Calculated properties

Crystal  Symmetry  Case  Theory  Remark  Result
HBr adsorbed on the Al-terminated Al3Ta(110) surface  -  -  optB88-vdW//rev-vdW-DF2  the same calculation in rev-vdW-DF2 missed its lab check on binding energies  Gibbs adsorption energy within the harmonic approximation at 200 °C and 10 Pa 0.64 eV; Gibbs adsorption energy within the harmonic approximation at 300 °C and 10 Pa 0.84 eV; Gibbs adsorption energy within the harmonic approximation at 400 °C and 10 Pa 1.04 eV
amorphous In-Ga-Zn-O (In:Ga:Zn = 1:3:6)  -  Zn atom (bonded to 4 O; to 5 O without the defect; 2.50 Å from the defect) at an O vacancy (charge +2; the missing O was bonded to 1 Ga and 3 Zn; nearest metals Zn at 2.0 Å, Zn at 2.5 Å, Zn at 2.7 Å, Ga at 2.8 Å and Ga at 3.1 Å)  r2SCAN  such values missed their lab check; a learned potential made the glass; includes a lasting rearrangement of the glass  ⁶⁷Zn quadrupole coupling C_Q (eQV_zz/h) 36.3 MHz; η_Q 0.16
substitutional N impurity at a lattice site 4.1 Å beneath the (111) surface of Cu  -  structural relaxation displaces nitrogen from the site  BEEF-vdW on rescaled rev-vdW-DF2 geometries  the same calculation in rev-vdW-DF2 missed its lab check on pure metals  substitution energy of N for Cu (N referenced to gas-phase NH3 minus 3/2 H2, Cu to solid Cu) 3.55 eV
atomic F adsorbed on bare InAs(110)  -  coverage 0.64 per nm²  r2SCAN+rVV10  a self-trapped state could be lower; the gap nearly closes, so it's sensitive to the cell and method  total Bader charge summed over the adsorbate atoms, net of nuclear charge -0.85 e; vacuum level shift upon adsorption 0.11 eV; absolute value of the Hirshfeld magnetic moment on the adsorbate 0.00 μB
substitutional Br on the S site in freestanding 1T-ZrS2 monolayer  -  -  rev-vdW-DF2  depends on the cell's size; a lower bound, as the guest's own compounds aren't counted; not checked against measurements  Zr-rich formation energy for charge state q = 0, with bromine supplied from solid Br -2.27 eV; S-rich formation energy for charge state q = 0, with bromine supplied from solid Br 0.08 eV
Mo-substituted orthorhombic Pca2_1 ZrO2 (Mo on 12.5% of cation sites) compensated by vacancies on 6.25% of cation sites  -  stress-free, one SQS (Zr26Mo4O64), homogeneous switching, polar layers become spacers and spacers become polar  r2SCAN+rVV10  -  average relative displacement of anions and cations on polarization reversal 0.455 Å; effective charge of an anion over its travel -1.89 e
dissociation of adsorbed CH3NHC into adsorbed CH3NC and an adsorbed H atom on Si-terminated MnP-type RhSi(011) (axes b < a < c)  -  -  r2SCAN+rVV10//rev-vdW-DF2  not checked against measurements  reaction energy relative to isolated adsorbed species, without coadsorbate interactions -0.01 eV
nitrogen incorporated in place of oxygen in the amorphous InGaZnO4 network  -  on O site, pre-defect bond distances to Ga/In/In = 1.82/2.10/2.11 Å, E_C − E_F = 0, w.r.t. ½N2 and ½O2  HSE06 (relaxed in HSE06)  a learned potential made the glass; not checked against measurements, and a related check on crystals missed; one site in one model  defect formation energy, q = +1 5.89 eV; defect formation energy, q = 0 4.50 eV; defect formation energy, q = -1 4.30 eV
isolated neutral He–Ti diatomic system  -  lowest-energy spin-unrestricted solution found  scalar-relativistic r2SCAN  -  2M_S at R = 0.6 Å 2; 2M_S at R = 0.7 Å 2; 2M_S at R = 0.8 Å 2; 2M_S at R = 0.9 Å 2; 2M_S at R = 1 Å 2; 2M_S at R = 1.1 Å 4
the aqueous cleavage of the Ge-Si bond of Ge(SiH3)(OH)2-SiH3 (a cluster model of SiGe) by F⁻  -  3 further explicit waters, etchant at 1 mol/L, associative path  B3LYP-D4/C-PCM  this method missed its lab check; ωB97M-V's barriers for Ge and SiGe are far above those from measured etch rates  ΔG at 25 °C from the lower to the upper of the two points defining the ωB97M-V barrier 132.8 kJ mol⁻¹
SiCl2⁻ + CO⁺ ion-pair channel of gas-phase SiCl2(CO) under electron impact  -  -  B2GP-PLYP-D3(BJ)//ωB97X-D3(BJ)  not checked against measurements  0 K thermochemical limit for the reaction 12.93 eV
interstitial O in amorphous In-Ga-Zn oxide (In:Ga:Zn = 1:1:4)  -  charge -1, with O bonded to Zn at 1.96 Å, Zn at 2.07 Å, In at 2.14 Å  r2SCAN  a learned potential made the glass  net Bader charge of that oxygen atom -0.99 e
gaseous SiH3Me⁺  -  doublet, cation of: methylsilane  ωB97X-D3(BJ)  -  Si–H interatomic distance (central atom to ligand) 1.470 Å; internuclear separation R(Si–C) 2.235 Å; C-Si-H bond angle (min.) 97 deg; largest C–Si–H bond angle 98 deg; H-Si-H bond angle 118 deg
isolated neutral He–La diatomic system  -  lowest-energy spin-unrestricted solution found  scalar-relativistic r2SCAN  -  ⟨S²⟩ at 0.8 Å 3.76; ⟨S²⟩ at 0.9 Å 3.76; ⟨S²⟩ at 1 Å 3.76; ⟨S²⟩ at 1.1 Å 3.76; ⟨S²⟩ at 1.2 Å 3.76; ⟨S²⟩ at 1.3 Å 3.76
N DB with two Si back bonds near the Si3N4/(001) Si interface  -  a-Si3N4 side of interface 1, d = 4.4 Å  HSE06  one site in one model; shallow levels aren't counted  q for all E_F within the Si band gap -1 e
alpha-MoSi2  I4/mmm  Zn on Mo's site  PBEsol  not checked against measurements  Ω_rel 3.3 Å³; rate of change of formation energy with (001) in-plane biaxial tensile strain -134 meV/%; dE_f/dε (uniaxial stress ∥ [100], tensile ε > 0) -50 meV/%